First-principles data

| Formula | Symmetry | Case | Functional | Remark | Result |
|---|---|---|---|---|---|
| aluminum | I4/mmm | substitutional Be atom (Be_Al), on 1 of 36 sublattice sites | HSE06 | - | density of states within about 0.4 eV of the Fermi energy 0.320 states/eV per atom |
| Mo2P3 | P-6m2 | substitutional Se impurity at the P site (Se_P) (6-fold site), on 1 of 21 sublattice sites | HSE06 | doubtful: it includes the strain energy of another functional's geometry | substitution energy 1.88 eV |
| MgLaAu4Zn2 | R-3m | (10-10) facet, slab thickness = 3.9 Å | r²SCAN | - | average nearest-neighbour interatomic distance 2.700 Å; slab thickness d between the centres of the outermost atoms 4.418 Å; smallest interatomic separation 2.603 Å |
| KBC4N4 | I41/a | neutral K vacancy, 40-atom cell, from the pure elements | PET-OMat-S (machine-learned potential) | - | E_form 4.07 eV |